[HSE06] an O vacancy near the interface of HfO2 on Ga-terminated GaAs(001), 0.4 Å into the amorphous HfO2 from interface 2, the lower cation-terminated (001) face of GaAs against HfO2, at a site bonded to 2 Ga + 1 Hf (remark: one site in one model; one charge is only metastable; this method missed its lab check): E_t − E_v (-1/-2), GaAs = 1.61 eV, thermodynamic transition level (-1/-2), energy below the conduction band edge of GaAs = -0.36 eV, (-1/-2) charge transition level above the VBM of amorphous HfO2 = 3.81 eV, E_c − E(-1/-2), amorphous HfO2 = 1.75 eV
[HISS] As dangling bond (backed by two Ga and one As) with O in place of the As near the interface of Al2O3 on As-terminated GaAs(001), in GaAs, 1.2 Å from the lower As-terminated GaAs(001)/Al2O3 interface (no. 2) (remark: one site in one model; the defect moves or rebonds away from this site; the same calculation in HSE06 missed its lab check): E_t − E_v (+1/-1), GaAs = 0.45 eV
[r2SCAN] interstitial H near the pseudomorphic Al0.25Ga0.75As/GaAs(001) interface, 2.8 Å into the Al0.25Ga0.75As from interface 1, bonded to 1 As + 1 Ga at charge +1, bonded to 1 Al at charge -1 (remark: one site in one model; one charge is only metastable; its depth differs with its charge; the same calculation in HSE06 missed its lab check): E_t − E_v (+1/0), GaAs = 0.93 eV